According to r2SCAN, oxygen vacancy (V_O) in low-density amorphous InGaZnO4 (ρ = 5.53 g/cm³) (EF = E_CBM, μ = ½E(O2)) (remark: a learned potential made the glass; not checked against measurements; some of its traps are shallow in r2SCAN, and may ionise in a larger cell) has a site-to-site standard deviation of the formation energy in charge state 0 of 0.41 eV.